Q: What does r²SCAN give for the crystalline HfV–Al₂O₃ interface (remark: a learned potential made the glass)?
A: The Φm,vac (separated metal slab) is 3.812 eV and the W_sep (unrelaxed) is 4.318 J m-2.

Q: What does r²SCAN give for the crystalline Nb₃MoC₄–HfO₂ interface, with 4.5 interfacial O atoms per nm² (remark: a learned potential made the glass)?
A: The Φm,vac (separated metal slab) is 5.138 eV.

Q: What does r²SCAN give for the Ti₃Nb–HfSiO₄ interface (remark: a learned potential made the glass)?
A: The Φm,vac (separated metal slab) is 3.544 eV and the W_sep (unrelaxed) is 3.098 J m-2.

Task: estimate the r²SCAN result for the crystalline VWC₂–HfO₂ interface, with 7 interfacial O atoms per nm² (remark: a learned potential made the glass).
Answer: Φm,vac (separated metal slab) 5.732 eV

Task: estimate the r²SCAN result for the crystalline AlIr–HfO₂ interface, with 2 interfacial O atoms per nm² (remark: a learned potential made the glass).
Answer: Φm,vac (separated metal slab) 4.776 eV and W_sep (unrelaxed) 3.243 J m-2

Q: What does r²SCAN give for the crystalline Rh–HfO₂ interface (remark: a learned potential made the glass)?
A: The Φm,vac (separated metal slab) is 5.107 eV and the W_sep (unrelaxed) is 1.434 J m-2.

Q: What does r²SCAN give for the Zn₃Mn–ZrO₂ interface (remark: a learned potential made the glass)?
A: The Φm,vac (separated metal slab) is 4.090 eV and the W_sep (unrelaxed) is 0.921 J m-2.

Task: estimate the r²SCAN result for largely disordered TaTl on amorphous HfO2 with 7 O/nm² between them (remark: a learned potential made the glass).
Answer: Φm,vac (separated metal slab) 5.094 eV

Q: What does r²SCAN give for the crystalline Os₃Ti–Al₂O₃ interface, with 4.5 interfacial O atoms per nm² (remark: a learned potential made the glass)?
A: The Φm,vac (separated metal slab) is 4.881 eV and the W_sep (unrelaxed) is 2.372 J m-2.

Task: estimate the r²SCAN result for the largely disordered Os₃Ca–HfO₂ interface, with 4.5 interfacial O atoms per nm² (remark: a learned potential made the glass).
Answer: Φm,vac (separated metal slab) 2.987 eV

Task: estimate the r²SCAN result for largely disordered PtSc on amorphous HfO2 (remark: a learned potential made the glass).
Answer: Φm,vac (separated metal slab) 3.206 eV and W_sep (unrelaxed) 4.202 J m-2

Q: What does r²SCAN give for the Mo₃Ir–HfSiO₄ interface (remark: a learned potential made the glass)?
A: The Φm,vac (separated metal slab) is 4.074 eV and the W_sep (unrelaxed) is 1.607 J m-2.